## the reaction MoCl5* → MoCl4* + Cl* on Mo(110)
optB88-vdW//rev-vdW-DF2 results
remark: this method puts whole depositions too far uphill
reaction energy with each species adsorbed separately: -1.41 eV

## a-Si2N2O surface with 1.7 NH2 nm⁻², 3.4 OH nm⁻² and 3.4 NH nm⁻², reaction O-H* + B2H6 → O-BH2* + BH3* + H2 (with further changes of bonds), in-plane cell area 1.18 nm²
rev-vdW-DF2//r2SCAN+rVV10 results
remark: not checked against measurements; its edge-sharing tetrahedra may be unusually reactive; one patch of a glass that a learned potential made; other bonds change too; the slab has a lower form
net reaction energy with reactants and products at infinite separation: -0.42 eV

## reaction Zr(MeCp)* → Zr* + (MeCp)* on Si-terminated ZrSi2(021) (axes c < a < b)
RPBE//rev-vdW-DF2 results
remark: this method puts whole depositions too far uphill
reaction energy with each species adsorbed separately: 2.10 eV

## the reaction CHOH* → HCO* + H* on Mo/N-terminated β-Mo2N(001)
r2SCAN+rVV10//rev-vdW-DF2 results
remark: not checked against measurements; the program warned about an electronic state
reaction energy with each species adsorbed separately: -1.07 eV

## AlH(CH3)I(ads) → AlHI(ads) + CH3(ads) on γ-TiAl(110) with Al termination
rev-vdW-DF2 results
remark: this method puts whole depositions too far uphill
reaction energy with each species adsorbed separately: 0.36 eV

## surface reaction CH3CCH2N(CH3)CH3_ads → CH3CCHN(CH3)CH3_ads + H_ads on NiAl(110), Al/Ni termination
rev-vdW-DF2 results
remark: not checked against measurements
reaction energy with each species adsorbed separately: -0.17 eV

## a-Al2O3 with an OH site density of 7.2 sites/nm², reaction O-H* + Hf(NMe2)4 → O-Hf(NMe2)3* + HNMe2 (Hf(NMe2)4 = tetrakis(dimethylamido)hafnium) at a full inhibitor layer of bis(dimethylamino)dimethylsilane (bound by SiMe2(NMe2)2 + H* → SiC4H12N* + C2H7N; 1.8 per nm²), in-plane cell area 1.11 nm²
ωB97M-V//r2SCAN+rVV10 results
remark: not checked against measurements; one patch of a glass that a learned potential made; the slab has a lower form
ΔE_rxn (separated reactants → adsorbed products): -1.48 eV
net reaction energy with reactants and products at infinite separation: -0.96 eV

## a-SiO2 with an OH site density of 4.1 sites/nm², reaction O-[C6H15Si]* + HfCp(NMe2)3 → O-Hf(C5H5)(NMe2)2* + [C6H15Si]NMe2 (HfCp(NMe2)3 = (cyclopentadienyl)tris(dimethylamido)hafnium) at a full inhibitor layer of butyl(dimethylamino)dimethylsilane (bound by SiMe2(nBu)(NMe2) + H* → SiC6H15* + C2H7N; 2.1 per nm²), less one molecule per cell,, in-plane cell area 1.45 nm²
r2SCAN+rVV10 results
remark: not checked against measurements; one patch of a glass that a learned potential made; the separated products may be too high; the slab has a lower form
net reaction energy with reactants and products at infinite separation: -0.45 eV

## clean W(110), reaction [C2H3O2]* + AlMe3 → Me* + [C2H3O2]AlMe2* (AlMe3 = trimethylaluminium) at a full inhibitor layer of acetic acid (bound by AcOH → C2H3O2* + ½ H2; 7.4 per nm²), in-plane cell area 1.48 nm²
r2SCAN+rVV10 results
remark: not checked against measurements
ΔE_rxn (separated reactants → adsorbed products): 0.49 eV

## amorphous-phase Hf2Si2O5N2, reaction Si-O + HF → Si-F + H-O of one molecule with one Si-O bond, at one representative 1.68 Å bond, attacked Si coordinated to 2 O and 2 N, leaving O coordinated to 1 Si and 2 Hf at 92° and 127° to that bond
rev-vdW-DF2 on r2SCAN+rVV10 geometries results
remark: the same calculation in r2SCAN+rVV10 missed its lab check on reaction energies; a learned potential made the glass; other bonds change too; the search is unsure in glasses with a metal; the attacked bond doesn't fully break
reaction energy ΔE referenced to the isolated molecule and the bare glass, negative if favorable: -0.20 eV

## decomposition of surface-bound CH3CC to surface-bound CH2CC and hydrogen adatom on Ru(0001)
optB88-vdW//rev-vdW-DF2 results
remark: not checked against measurements
reaction energy with each species adsorbed separately: 0.20 eV

## Ir(111) with 3.9 O per nm² on its terrace, etch step *IrO2 + *O → IrO3(g) (the Ir is an adatom, and takes O from the terrace), 1.02 nm² cell
RPBE//r2SCAN+rVV10 results
remark: not checked against measurements
energy change of the surface reaction up to the adsorbed products, without desorption: 0.80 eV

## the reaction Co(acac)2* → Co(CH3C(O)CHC(CH2)O)(acac)* + H* on Al/Co-terminated CoAl(110), acac: acetylacetonate
RPBE//rev-vdW-DF2 results
remark: this method puts whole depositions too far uphill; the program warned about an electronic state
reaction energy with each species adsorbed separately: -1.02 eV

## a-Ta2O5 with an OH site density of 4.7 sites/nm², reaction O-H* + HfCl4 → O-HfCl3* + HCl at a full inhibitor layer of butanethiol (bound by BuSH + OH* → C4H9S* + H2O; 3.1 per nm²), less one molecule per cell,, in-plane cell area 1.27 nm²
rev-vdW-DF2//r2SCAN+rVV10 results
remark: not checked against measurements; one patch of a glass that a learned potential made; the slab has a lower form
ΔE_rxn (separated reactants → adsorbed products): -0.91 eV

## Si(100)-(2×1) passivated with one Cl per dimer atom (two per dimer), etch step (*Si)GeCl3 → *SiCl + GeCl2(g) (GeCl2 leaving; once the site has reacted with 2 Cl2; Ge in place of the reacting Si atom), 1.18 nm² slab cell
RPBE//r2SCAN+rVV10 results
remark: not checked against measurements; includes the strain of a crowded layer
energy change of the surface reaction up to the adsorbed products, without desorption: -1.73 eV

## NH3(ads) → NH2(ads) + H(ads) on Si-terminated NbSi2(10-12)
r2SCAN+rVV10//rev-vdW-DF2 results
remark: not checked against measurements
reaction energy with each species adsorbed separately: -0.95 eV

## CH2NH* → CH2N* + H* on the Si-terminated C54-TiSi2(111) surface
rev-vdW-DF2 results
remark: not checked against measurements
reaction energy with each species adsorbed separately: 0.25 eV

## reaction Al(CH3CH(CH2)CH3)I* → Al(CH3CH(CH2)CH3)* + I* on Al-terminated θ-CuAl2(001)
rev-vdW-DF2 results
remark: this method puts whole depositions too far uphill
reaction energy with each species adsorbed separately: 0.19 eV

## CH3C(O)CHC(CH2)O(ads) → CH3C(O)CHC(CH)O(ads) + H(ads) on Si-terminated CoSi2(111)
optB88-vdW//rev-vdW-DF2 results
remark: not checked against measurements
reaction energy with each species adsorbed separately: 0.07 eV

## reaction H2* → 2 H* on Al-terminated RuAl(100) precovered with 1.9 tmm per nm², 1.07 nm² cell, tmm: trimethylenemethane
rev-vdW-DF2 results
remark: not checked against measurements
reaction energy with each species adsorbed separately: -0.29 eV

## Si28B24N54C8H10 model of amorphous SiBCN with 8 at.% hydrogen, reaction Si-N + NH3 → Si-NH2 + H-N of one molecule with one Si-N bond, attack on Si bonded to 2 N and 1 C, at one 1.71 Å bond chosen for a low-energy TS, the leaving N linking 3 Si with angles of 112° and 114° to that bond
r2SCAN+rVV10 results
remark: this method missed its lab check on reaction energies; the glass is a bond-switching model; this glass's gap and easiest reactions may be those of defects; the attacked bond doesn't fully break
reaction energy ΔE referenced to the isolated molecule and the bare glass, negative if favorable: -0.97 eV

## a-SiC:H with 42 at.% H (modeled as Si40C44H60), reaction Si-CH3 + HF → Si-F + CH4 of one molecule with one Si-CH3 bond, one representative reaction site, r(Si–C) = 1.88 Å, first shell of attacked Si: 1 H + 3 C, of leaving C: 3 H + 1 Si, at 109°, 111° and 115° from the C–Si bond
r2SCAN on r2SCAN+rVV10 geometries results
remark: the same calculation in r2SCAN+rVV10 missed its lab check on reaction energies; the glass is a bond-switching model
E_products − E_reactants (free molecule and empty glass as reactants, byproduct removed to the gas phase): -1.91 eV

## fluorinated bixbyite Y2O3(111), with 3.1 bridging F per nm², etch step HF(g) → F (on 3 Y) + H (on 1 O) (HF splitting its H-F bond, starting over Y and O), 1.94 nm² cell
RPBE//r2SCAN+rVV10 results
remark: not checked against measurements
ΔE_rxn from isolated reactants to product: -1.83 eV

## the reaction SiClI3* → SiI3* + Cl* on Si-terminated TiSi(210) (axes b < c < a)
optB88-vdW//rev-vdW-DF2 results
remark: not checked against measurements; an adsorbate has partly split
reaction energy with each species adsorbed separately: -0.67 eV

## the reaction AlH2F* → AlH2* + F* on Al/Ir-terminated IrAl(110)
RPBE//rev-vdW-DF2 results
remark: this method puts whole depositions too far uphill; a bond is so stretched that an adsorbate may be little more than its pieces
reaction energy with each species adsorbed separately: 1.40 eV

## amorphous organosilicate dielectric (SiCOH) averaging 0.67 methyl groups per silicon atom (simulated as Si27C18O45H54), reaction Si-O + NH3 → Si-NH2 + H-O of one molecule with one Si-O bond, scission of a representative 1.61 Å bond, with 4 O around the attacked silicon and 2 Si subtending 145° at the leaving oxygen
r2SCAN on r2SCAN+rVV10 geometries results
remark: the same calculation in r2SCAN+rVV10 missed its lab check on reaction energies; the glass is a bond-switching model
reaction energy ΔE referenced to the isolated molecule and the bare glass, negative if favorable: 0.85 eV

## the reaction CH3NH2* → CH3* + NH2* on Si-terminated hexagonal MoSi2(10-11)
RPBE//rev-vdW-DF2 results
remark: not checked against measurements
reaction energy with each species adsorbed separately: -0.93 eV

## acac(ads) + HCOOH(ads) → Hacac(ads) + HCOO(ads) on Rh(211), Hacac: acetylacetone (enol), acac: acetylacetonate
optB88-vdW//rev-vdW-DF2 results
remark: not checked against measurements
reaction energy with each species adsorbed separately: -0.56 eV

## the reaction Si(CH3)2(N(C(CH3)(NCH3))(CH3))* → Si(CH3)(N(C(CH3)(NCH3))(CH3))* + CH3* on Cu(111)
optB88-vdW//rev-vdW-DF2 results
remark: not checked against measurements
reaction energy with each species adsorbed separately: 1.07 eV

## SiBrN(CH3)2(ads) → SiN(CH3)2(ads) + Br(ads) on Si-terminated Mo3Si(110)
optB88-vdW//rev-vdW-DF2 results
remark: not checked against measurements
reaction energy with each species adsorbed separately: 0.24 eV

## reaction CoCp(CO)* → Co(Cp)* + CO* on Co/Si-terminated CoSi(100)
r2SCAN+rVV10//rev-vdW-DF2 results
remark: this method puts whole depositions too far uphill; the slab's lower magnetic state isn't used
reaction energy with each species adsorbed separately: -0.68 eV

## TiN(111), with a full layer of O in the places of the next N, and H on one O in three, reaction RuCp2 → C10H9Ru* + H* (by C-H scission; RuCp2 = bis(cyclopentadienyl)ruthenium), 0.93 nm² cell
optB88-vdW//r2SCAN+rVV10 results
remark: not checked against measurements
ΔE_rxn (separated reactants → adsorbed products): 0.96 eV